First-principles data

r2SCAN+rVV10 predicts that SrCoIn2 (Cmcm) has a volume of 23.0 Å³ per atom. MS1 gives Cs3Rb3Au4I2 (C2/m) a volume of 51.5 Å³ per atom.